| formula | symmetry | system | functional | remark | result | experimental value |
|---|---|---|---|---|---|---|
| C | Fd-3m | Al on C's site next to Si on C's site | hybrid DFT (HSE06) | - | transition level above valence band (+1/0) 2.61 eV; transition level below conduction band (+1/0) 2.69 eV; transition level above valence band (0/-1) 3.08 eV; transition level below conduction band (0/-1) 2.23 eV; transition level above valence band (-1/-3) 5.25 eV; transition level below conduction band (-1/-3) 0.05 eV | - |
| ordered Hf₀.₇₅Zr₀.₂₅O₂ | I-42m, No. 121 | Hf interstitial (Hfᵢ) | r2SCAN with HSE06 band edges | further charges may be stable | zero phonon line (hole capture at charge +2) 3.91 eV; relaxation energy (hole capture at charge +2) 0.64 eV; mean phonon energy (hole capture at charge +2) 63 meV; lower bound on the Huang Rhys factor (hole capture at charge +2) 10.2; classical barrier to nonradiative capture (hole capture at charge +2) 4.15 eV; emission peak if radiative (hole capture at charge +2) 3.26 eV | - |
| Sc₅Ge₂.₂₅Ga₀.₇₅ | P6₃/mcm, No. 193 | statistically disordered mixed crystal | DFT (r2SCAN) | - | mixing energy -7.7 meV/atom; interaction parameter -0.110 eV per shared site; density 4.50 g/cm³; volume above Vegard's law 0.0 % | - |
| Mg5SeS4 | I4/mmm | (001) surface, ending in MgS over MgS, MgS and MgS, from the bulk band edges | DFT (r2SCAN) | - | ionization potential 5.42 eV | - |
| LaAlO₃ | R-3c, No. 167 | diffusion of interstitial Li, rhombohedral, q=+1 | DFT (r2SCAN) | - | migration barrier (in all three dimensions) 0.66 eV | - |
| Mn(OH)Cl | Pnma, No. 62 | (1 0 0) surface, outermost layer Cl (out of OHCl), subsurface Mn, OH (out of OHCl), OHCl, Mn, Mn, OHCl and OHCl | r2SCAN+U+rVV10 | - | filled surface states above valence top 0.86 eV; empty surface states below conduction bottom 0.15 eV; tensile surface stress averaged over directions 0.6 N/m | - |
| AgCu3O2 | R-3m | interstitial H | r2SCAN with HSE06 band edges | - | unpaired electrons (charge +1) 0.00; unpaired electrons (charge 0) 1; unpaired electrons (charge -1) 0.00 | - |
| kawazulite (Bi₂Te₂Se) | - | Bi vacancy defect (VBi) | hybrid DFT (HSE06) | - | transition level above valence band (+3/+1) 0.06 eV; transition level below conduction band (+3/+1) 0.65 eV; transition level above valence band (+1/-3) 0.42 eV; transition level below conduction band (+1/-3) 0.28 eV | - |
| BaAl₄O₇ | Pmn2₁, No. 31 | (1 0 0) surface, outermost layer Al, subsurface 2 O, from the bulk band edges | hybrid DFT (HSE06) | - | ionization potential 7.93 eV | - |
| Hf0.233Zr0.767C | Fm-3m | random alloy | DFT (r2SCAN) | - | volume 12.9 Å³/atom | - |
| Li2CdSiS4 | Pmn21 | S vacancy, site 4b at 0.22 0.83 0.88 | r2SCAN with HSE06 band edges | further charges may be stable | zero phonon line (electron capture at charge +1) 2.20 eV; relaxation energy (electron capture at charge +1) 1.42 eV; mean phonon energy (electron capture at charge +1) 28 meV; classical barrier to nonradiative capture (electron capture at charge +1) 0.11 eV; emission peak if radiative (electron capture at charge +1) 0.78 eV; emission width at 300 K (electron capture at charge +1) 0.67 eV | - |
| RuIrPdPt | P4mm, No. 99 | (0 0 1) surface, outermost layer Pt, subsurface Ru and, on the other side, outermost layer Pd, subsurface Ir | DFT (r2SCAN) | - | mean surface energy 1.74 J/m²; mean tensile surface stress averaged over directions 1.8 N/m | - |
| ordered Mg₀.₅Zn₀.₅O | P3m1, No. 156 | (11-20) surface, outermost layer MgZnO₂, subsurface MgZnO₂, from the bulk band edges | DFT (r2SCAN) | - | electron affinity 3.11 eV | - |
| CaPdCl6 | P-31c | - | hybrid DFT (HSE06) | - | theoretical layer band gap 3.07 eV | - |
| monoclinic HfO2 | P21/c | Lu on Hf's site next to Nb on Hf's site | hybrid DFT (HSE06) | - | binding energy (positive if they attract) (Fermi level at the host's own trapped hole's level) -0.01 eV; binding energy (positive if they attract) (Fermi level at mid-gap) 0.33 eV; binding energy (positive if they attract) (Fermi level at the conduction band's bottom) -0.18 eV; binding energy (positive if they attract) (between neutral defects) 3.59 eV | - |
| MoN | P6₃/mmc, No. 194 | (10-11) surface, outermost layer Mo, subsurface Mo and N | DFT (r2SCAN) | - | work function 4.37 eV | MoN (phase not stated): work function = 5.33 eV (capacitor top electrode material) |